crystal & functional & density of states N(E) averaged over approximately E$_{F}$ ± 0.4 eV [states/eV per atom] \\
\hline
alpha-pentatantalum trisilicide & rSCAN & 0.342 \\